{"compound": "reaction Cu(hfac)2(g) + 2 AlH3(N(CH3)3)(g) → Cu(s) + 2 AlH2(hfac)(g) + 2 N(CH3)3(g) + H2(g)", "system": "hfac: hexafluoroacetylacetonate", "method": "r²SCAN+rVV10//rev-vdW-DF2", "remark": "this method missed its lab check, putting depositions too far uphill", "electronic reaction energy ΔE_r [eV]": -2.68, "ΔG_rxn (200 °C, each gas at 1 bar) [eV]": -4.19, "ΔG_rxn (300 °C, each gas at 1 bar) [eV]": -4.47, "ΔG_rxn (400 °C, each gas at 1 bar) [eV]": -4.76}
{"compound": "TaB2", "space_group": "P6/mmm", "system": "Rh migration by the vacancy mechanism, on Ta's site, paired with a vacancy of Ta", "method": "PBEsol on r²SCAN geometries", "remark": "not checked against measurements; activation energies built on it missed their lab check", "barrier to migration parallel to the (001) plane [eV]": 4.90, "upper bound on the migration barrier for three-dimensional diffusion [eV]": 8.12, "highest saddle-point energy for solute jumps, relative to the most stable solute–vacancy pair [eV]": 1.50}
{"compound": "a-GaZnO (Ga:Zn = 5:1)", "system": "Zn atom (bonded to 5 O; 3.86 Å from the defect) at an O vacancy holding one H (charge +1; as H on metal; the missing O was bonded to 3 Ga; nearest metals Ga at 1.7 Å, Ga at 2.7 Å, Ga at 2.8 Å, Ga at 3.1 Å and Ga at 3.4 Å)", "method": "LAK on r²SCAN geometries", "remark": "such values missed their lab check; a learned potential made the glass", "⁶⁷Zn quadrupole coupling C_Q (eQV_zz/h) [MHz]": -11.2}
{"compound": "4H-carborundum", "space_group": "P6_3mc", "system": "fluorine at the carbon position neighboring a carbon vacancy (FC–VC), C_k–C_k site pair, M(q = 0) = 1 μ_B, M(q = -1) = 0 μ_B", "method": "HSE06 hybrid DFT", "remark": "one vibration describes it poorly; such values missed their lab check", "Huang–Rhys factor S for relaxation in charge state 0 from the geometry of charge state -1": 19, "effective vibrational energy ħΩ of the charge 0 state along the 0/-1 configuration coordinate [meV]": 30, "Huang–Rhys factor S for relaxation in charge state -1 from the geometry of charge state 0": 19, "effective vibrational energy ħΩ of the charge -1 state along the 0/-1 configuration coordinate [meV]": 29}
{"compound": "beta-trisilicon tetranitride", "system": "carbon at the silicon position (CSi), spin-polarized, total moment 0 μB at charge state -2 and 1 μB at charge state -3", "method": "HISS", "remark": "one charge is never the lowest (negative U); other motions may carry the capture; one vibration describes it poorly; the carrier changes its orbital on the way; from an extrapolated curve; such barriers missed their lab check, and real ones can be far lower", "Marcus hole-capture barrier, q = -3 [eV]": 0.92}
{"compound": "theta-aluminum(III) oxide", "system": "nitrogen at the oxygen position neighboring an oxygen vacancy (NO–VO), charge 0, spin 1/2, on the O site with 3 Al at a mean 1.83 Å and the O site with 4 Al at a mean 1.93 Å, about Cs symmetry, nucleus: O with 3 Al at 1.76 to 1.88 Å, 3.19 Å from the atom with the most spin, mean of 2 alike", "method": "r²SCAN on HSE06 geometries", "remark": "this charge is never the stable one", "¹⁷O C_Q [MHz]": 2.63, "Voronoi spin population of the atom [electrons]": 0.029}
{"compound": "rutile GeO2 (P42/mnm) with Si/(Si+Ge) = 2.08% (7.5×10²⁰ cm⁻³)", "system": "without spin-orbit coupling, periodic arrangement of neutral dopant atoms, undoped bulk r2SCAN cell dimensions", "method": "LAK on r²SCAN geometries", "remark": "not checked against measurements", "electron–dopant scattering potential (rms matrix element × cell volume) for states 0.62 Å⁻¹ apart and 1.07 eV from the band edge [eV Å³]": 41}
{"compound": "ordered Hf0.5Zr0.5O2", "space_group": "Pc", "system": "silicon at the hafnium position neighboring tungsten at the hafnium position (SiHf–WHf), polar orthorhombic phase, Hf and Zr in alternate (001) planes, charge +1, spin 1/2, about C1 symmetry, nucleus: Zr with 7 O at 2.05 to 2.26 Å, 3.38 Å from the atom with the most spin", "method": "r²SCAN on HSE06 geometries", "remark": "hardly checked against measurements for such a metal; the isotropic part is numerically unsure by about 3 MHz; the isotropic part lacks core polarization; in a test radical the isotropic part was over 25% off the all-electron value", "isotropic component of the ⁹¹Zr hyperfine tensor [MHz]": -17.2}
{"compound": "breaking of the Al-N bond in a cluster model of AlN, AlF2(H2O)-NHAl(OH)2(H2O), on reaction with HCl in the aqueous phase", "system": "with 3 extra waters treated explicitly, 1 mol L⁻¹ preassembled etchant, metal first coordinates the incoming group", "method": "PBE0-D3(BJ)/SMD//B3LYP-D4", "remark": "this method missed its lab check; the change with temperature is unreliable; the metal has fewer neighbors than in many solids, so may react far more easily than its film; the metal may hold too few waters; ωB97M-V's barriers on metals are below measured ones; forms with a further bridge, which can be much lower, were left out", "log10 of the reaction rate per bond in 1/s from the Eyring equation at 80 °C with the preassociated etchant complex at 1 M": 3.5}
{"compound": "Zn2SnO4 (P4122) with Ga on 6.25% of the Zn sites (1.5×10²¹ cm⁻³)", "system": "periodic array of neutral dopants, site beside 6 O, at the undoped r2SCAN lattice, site symmetry 2, no spin-orbit coupling", "method": "TASK on r²SCAN geometries", "remark": "not checked against measurements; another form is close in energy, and other methods may prefer it", "Fermi energy referenced to the CBM (RBA, dopant-free host, same electron density) [eV]": 1.286, "DOS(E_F) of the pristine host under equivalent rigid-band electron doping [per eV per cm³]": 2.3e+21}
{"compound": "Ru_3 supported on CH3-passivated Si(111), every top-layer Si atom capped by a single CH3", "system": "not reacted with the substrate", "method": "rev-vdW-DF2", "remark": "the same calculation in r2SCAN+rVV10 missed its lab check; may include a change of the surface itself; an atom lies within the surface; the lowest form lies wholly beneath the top layer; the two forms lie at unlike depths, so it's no preference of shape; the flat form isn't level", "energy of the heaped or upright form relative to the flat-lying form [eV]": 9.01}
{"compound": "O vacancy defect near the interface of an amorphous Al2O3 film with a β-Ga2O3(-201) substrate", "system": "d = 5.0 Å from interface 1 into a-Al2O3, local coordination 3 × Al", "method": "HSE06 hybrid DFT", "remark": "one site in one model; one charge is only metastable; a lower structure may be missing; this method missed its lab check", "Fermi-level position of the +2/+1 charge-state crossover above the β-Ga2O3 VBM [eV]": 4.99, "transition level below conduction band of β-Ga2O3 (+2/+1) [eV]": -0.80, "+2/+1 trap level above the valence band edge of amorphous Al2O3 [eV]": 4.31, "E_CBM(a-Al2O3) − ε(+2/+1) [eV]": 1.12, "Fermi-level position of the +2/0 charge-state crossover above the β-Ga2O3 VBM [eV]": 4.53, "transition level below conduction band of β-Ga2O3 (+2/0) [eV]": -0.34}
{"compound": "In-Ga-Zn oxide (amorphous, 3:1:2 metal atomic ratio)", "system": "In atom (bonded to 6 O; 3.49 Å from the defect) at an O vacancy with one H 3.6 Å away (charge -1; as H on metal; the missing O was bonded to 3 In and 1 Ga; the metals nearest to the vacant site are Zn at 1.5 Å, Ga at 1.6 Å, In at 2.5 Å, Zn at 2.8 Å and Zn at 3.5 Å)", "method": "r2SCAN meta-GGA", "remark": "such values missed their lab check, which had only other elements; a learned potential made the glass; it may ionize in a larger cell; metals trap two of the electrons, and in HSE06 such forms are almost never as stable as charge +1", "¹¹⁵In quadrupolar coupling constant C_Q [MHz]": -374, "electric field gradient asymmetry parameter": 0.44}
{"compound": "the first transition state in the aqueous cleavage of the Ge-Ge bond of Ge(OH)3-GeH3 (a cluster model of germanium) by NH2O⁻", "system": "3 further explicit waters, etchant at 1 mol/L, associative path; at this point: Ge-O forms", "method": "ωB97M-V/SMD//B3LYP-D4", "Wiberg bond order (WBO) of the germanium–germanium bond to the leaving group": 0.91, "intrinsic atomic orbital (IAO) charge on the Ge center [e]": 1.33, "leaving-germanium IAO charge [e]": 0.25, "WBI(Ge–O, forming)": 0.10}
{"compound": "fluorinated anatase TiO2 (001) surface bearing 4.7 terminal F/nm²", "system": "etch step *TiF + HF(g) → *TiF-F + H (on 1 O) (HF splitting its H-F bond), 1.28 nm^2 surface supercell", "method": "RPBE//r²SCAN+rVV10", "remark": "not checked against measurements; a higher saddle may lie on the way; the saddle covers only a later part of the step", "E_a from the adsorbed state [eV]": 0.16, "apparent activation barrier relative to the separated reactants [eV]": 0.36, "overall barrier (largest rise from any state to a later one) [eV]": 0.36}
{"compound": "Pd at the Σ7 (21-30)[0001] symmetric tilt grain boundary in hcp Ru", "system": "substituting for Ru 0.8 Å from the boundary plane, one solute atom per 0.61 nm²", "method": "r2SCAN meta-GGA", "remark": "this method missed its lab check", "ΔE_seg (bulk Ru substitutional reference, negative = exothermic segregation) [eV]": -0.20}
{"compound": "amorphous In-Ga-Zn oxide (In:Ga:Zn = 10:1:1)", "system": "In atom (bonded to 5 O; 3.84 Å from the defect) at an O vacancy (charge 0; the missing O was bonded to 2 In, 1 Ga and 1 Zn; nearest metals In at 1.4 Å, Ga at 1.7 Å, In at 2.5 Å, Zn at 2.6 Å and In at 3.5 Å)", "method": "LAK on r²SCAN geometries", "remark": "such values missed their lab check, which had only other elements; a learned potential made the glass", "¹¹⁵In quadrupolar coupling constant C_Q [MHz]": 157}
{"compound": "amorphous InGaZnO4 surface model (OH coverage = 6.9 nm⁻²)", "system": "band of the umbrella of CH3 bonded to Si (2 modes per cell) at the reacting site before the step O-H* + O-SiMe2(NMe2)* → (O)2SiMe2* + HNMe2 (earlier: SiMe2(NMe2)2 binds at O-H and loses NMe2 as HNMe2), supercell cross-section 1.2 nm²", "method": "rev-vdW-DF2", "remark": "not checked against measurements; one small patch, and a learned potential made the glass", "out-of-plane IR intensity per cell [km/mol]": 17}
{"compound": "otherwise clean (110)-oriented InSb surface", "system": "reaction CH3* + H* → CH4(g) (recombinative desorption) at two bonded surface atoms (In-CH3 and Sb-H), periodic surface cell, 1.80 nm²", "method": "r²SCAN+rVV10", "remark": "not checked against measurements", "reaction energy to the separated products [eV]": -0.70, "reaction energy to the adsorbed products, before desorption [eV]": -0.89, "energy of desorption of the gaseous product [eV]": 0.19}
{"compound": "CH3CHCHN(CH3)CH3/Ni2Al3(10-11) (Al-terminated)", "method": "rev-vdW-DF2", "change in zero-point energy upon adsorption [eV]": 0.03, "net Bader charge of the adsorbate [e]": -1.50, "work-function difference between the surface with and without the adsorbate, one adsorbate per 1.21 nm² [eV]": -0.49, "highest harmonic vibrational frequency of the adsorbate [cm⁻¹]": 3017}
{"compound": "In-Ga-Zn oxide (amorphous, 5:1:6 metal atomic ratio)", "system": "H atom (neighbours Zn at 1.69 Å (which has 4 O), Zn at 1.93 Å (4 O), In at 2.27 Å (5 O); nearest O at 2.54 and 2.60 Å) at interstitial H (charge -1; as H on metal; nearest metals Zn at 1.7 Å, Zn at 1.9 Å, In at 2.3 Å, Zn at 2.5 Å and Zn at 3.1 Å)", "method": "LAK on r²SCAN geometries", "remark": "such values missed their lab check, which had only other elements; a learned potential made the glass; usually not the lowest form at this charge; includes a lasting rearrangement of the glass", "²H quadrupole coupling constant C_Q [MHz]": 0.044, "electric field gradient asymmetry parameter": 0.43}
{"compound": "biaxially strained GaAs(110) (−3.0% in plane, otherwise clean)", "system": "reaction CH3* + H* → CH4(g) (recombinative desorption) at two bonded surface atoms (Ga-CH3 and As-H), periodic surface cell, 1.27 nm²", "method": "RPBE//r²SCAN+rVV10", "remark": "r2SCAN+rVV10 missed its lab check on barriers; a higher saddle may lie on the way", "forward activation energy [eV]": 1.43, "reverse reaction barrier relative to the adsorbed product state [eV]": 2.08}
{"compound": "zirconium disulphide", "space_group": "P-3m1", "system": "1T, (0001)[1-100] shear deformation, relaxed-stress conditions for all other components", "method": "r²SCAN+rVV10", "remark": "the indices depend on the axes' setting, which may be turned 180° about c from the usual one", "gap between the layers (at 14% shear strain) [Å]": 3.093}
{"compound": "the reaction AlI3* → AlI2* + I* on Al/Cu-terminated η2-CuAl(001) (axes b < c < a)", "method": "r²SCAN+rVV10//rev-vdW-DF2", "remark": "the same calculation in rev-vdW-DF2 missed its lab check", "energy barrier for the surface reaction from the adsorbed initial state [eV]": 0.35, "E_a,app (from the gas-phase reactant) [eV]": -2.26}
{"compound": "cobalt metal", "space_group": "P6_3/mmc", "system": "fluorine in an interstitial position (F_{i}), ferromagnetic host, exposed to HF and H2 at 1 bar each, provided no compound precipitates", "method": "r²SCAN on rescaled RPBE geometries", "remark": "not checked against measurements; this functional tends to overestimate metals' moments", "log₁₀ solubility of F (F/host atomic ratio) at 100 °C": -55.0, "log₁₀ solubility of F (F/host atomic ratio) at 400 °C": -32.4, "log₁₀ solubility of F (F/host atomic ratio) at 800 °C": -21.9}
{"compound": "In-Ga-Zn oxide (amorphous, 1:4:1 metal atomic ratio)", "system": "In atom (bonded to 5 O; 3.57 Å from the defect) at interstitial H (charge -1; as H on metal; nearest metals In at 1.8 Å, In at 3.0 Å, Ga at 3.1 Å, Ga at 3.2 Å and Ga at 3.2 Å)", "method": "HSE06 on r²SCAN geometries", "remark": "such values missed their lab check, which had only other elements; a learned potential made the glass; usually not the lowest form at this charge; includes a lasting rearrangement of the glass", "¹¹⁵In quadrupolar coupling constant C_Q [MHz]": 246}
{"compound": "TiO2/GeO2 superlattice (rutile phase, (101) stacking)", "system": "alternating 1 and 3 cation planes, zero stress, space group P21/c, ideal rutile axes", "method": "r²SCAN+rVV10", "remark": "this method missed its lab check; undoped rutile TiO2 comes out much too soft", "soft phonon frequency for polarization along a [cm⁻¹]": 77, "frequency of the soft mode polarized along b [cm⁻¹]": 79, "soft-mode frequency (E ∥ c) [cm⁻¹]": 77, "fractional soft-mode contribution to ε_ion along a": 0.69, "fraction of the b-axis ionic permittivity due to the soft mode": 0.76, "relative contribution of the soft mode to the lattice dielectric constant along c": 0.44}
{"compound": "O penetration TS at CoSi(100) (Co/Si-terminated)", "system": "O overlayer of areal density 10.3 nm⁻² (8 atoms per cell), most weakly held atom between its optimal sites on the surface and no more than 2.15 Å beneath it, remainder left adsorbed", "method": "rev-vdW-DF2", "remark": "the highest saddle may be that of a move along the surface; the saddle leads to a state with another adatom moved", "Δr_max of the host atoms (due to all O in the cell) [Å]": 1.33, "total strain energy of the substrate in the simulation cell, arising from all its O atoms [eV]": 3.93}
{"compound": "a-InGaO (In:Ga = 1:2)", "system": "O atom (bonded to 3 Ga; 3.82 Å from the defect) at an O vacancy (charge 0; the missing O was bonded to 3 Ga; nearest metals Ga at 1.5 Å, In at 2.2 Å, Ga at 2.8 Å, Ga at 2.9 Å and Ga at 3.4 Å)", "method": "r2SCAN meta-GGA", "remark": "such values missed their lab check; a learned potential made the glass", "NQCC C_Q for ¹⁷O [MHz]": 5.87, "electric field gradient asymmetry parameter": 0.47}
{"compound": "reaction SiH2I2* → SiH2I* + I* on Ni-terminated δ-Ni2Si(100) (axes b < a < c) precovered with 5.7 I per nm²", "system": "cell cross-section 1.05 nm^2", "method": "harmonic transition-state theory on rev-vdW-DF2", "remark": "this method missed its lab check on clean surfaces' barriers; a lower path, on which other bonds change too, may exist", "log10(s_r) at 300 °C, with s_r the reactive sticking coefficient without blocking by the layer": -2.9}
{"compound": "clean InN(10-10)", "system": "reaction AlCl3(g) → AlCl2* + Cl* (dissociative adsorption; AlCl2 goes to the N atom and Cl to the In atom) at two top atoms that face each other across a trough (bare In and bare N), 1.61 nm² cell", "method": "transition-state theory on r²SCAN+rVV10", "remark": "this method missed its lab check on barriers", "log k (base 10, s⁻¹) referenced to the adsorbed state, T = 400 °C": 9.2, "log k (base 10, s⁻¹) referenced to the adsorbed state, T = 550 °C": 9.7, "log k (base 10, s⁻¹) referenced to the adsorbed state, T = 700 °C": 10.1}
{"compound": "In-Ga-Zn oxide (amorphous, 2:3:1 metal atomic ratio)", "system": "O atom (bonded to 1 In and 2 Ga at 1.88 to 2.08 Å), pristine structure from quench run 8", "method": "r2SCAN meta-GGA", "remark": "such values missed their lab check; a learned potential made the glass", "NQCC C_Q for ¹⁷O [MHz]": 3.44, "electric field gradient asymmetry parameter": 0.51}